Calculated properties

When the (132) surface of Cd4BeS5 (I-4) is calculated with HSE06, as a correction to r2SCAN+rVV10, the IP (HSE06, most stable facet) is 6.75 eV and the EA (HSE06) is 4.11 eV. When a (001)-oriented Ge₇Se₁₂F₄ surface (#82) is calculated with HSE06, as a correction to r2SCAN+rVV10, the IP (HSE06, most stable facet) is 7.61 eV and the EA (HSE06) is 5.49 eV. When a (101)-oriented RbBa₂BiO surface (#123) is calculated with HSE06, as a correction to r2SCAN+rVV10 (remark: about 0.6 eV more on a face of like energy), the IP (HSE06, most stable facet) is 1.60 eV and the EA (HSE06) is 1.08 eV. When a (0001)-oriented W₃MoS₈ surface (#187) is calculated with HSE06, as a correction to r2SCAN+rVV10, the IP (HSE06, most stable facet) is 5.50 eV and the EA (HSE06) is 4.19 eV. When a (001)-oriented InAsS₄ surface (#82) is calculated with HSE06, as a correction to r2SCAN+rVV10, the IP (HSE06, most stable facet) is 7.05 eV and the EA (HSE06) is 4.10 eV. We ran HSE06, as a correction to r2SCAN+rVV10 on a (001)-oriented K₂SeS₄ surface (#19) and found that its IP (HSE06, most stable facet) is 4.78 eV and its EA (HSE06) is 2.32 eV. We ran HSE06, as a correction to r2SCAN+rVV10 on a (112̄)-oriented Cu₂CdGeTeS₃ surface (#8) (remark: a learned potential puts a cut that couldn't be used 0.12 J/m² lower) and found that its IP (HSE06, most stable facet) is 5.52 eV and its EA (HSE06) is 4.28 eV. When a (101)-oriented Hf₂ReN₅ surface (#58) is calculated with HSE06, as a correction to r2SCAN+rVV10 (remark: a learned potential puts a cut that couldn't be used 0.25 J/m² lower), the IP (HSE06, most stable facet) is 6.71 eV and the EA (HSE06) is 3.90 eV. When a (011̄)-oriented LiBa₂Mg₂Al₅N₈ surface (#2) is calculated with HSE06, as a correction to r2SCAN, the IP (HSE06, most stable facet) is 2.92 eV and the EA (HSE06) is -0.64 eV.